crystal	symmetry	functional	remark	magnetic moment [μB/atom]
Ti2V	No. 164	r²SCAN+D4	-	0.00
Tl3GaSb4	I-43m	r²SCAN+rVV10	-	0.00
MnTe2	No. 58	r2SCAN meta-GGA	-	0.00
PdGaS3	Pnma	r²SCAN+rVV10	-	0.00
Zr2Se5	No. 11	r²SCAN+rVV10	-	0.00
Ti2AuZnSb3	No. 5	r²SCAN+rVV10	the magnetic order is undecided	0.03
V3Cr5Ag2	No. 129	r2SCAN meta-GGA	the magnetic order is undecided	0.12
WSeF2	P4/mbm	r²SCAN+U+rVV10	-	0.00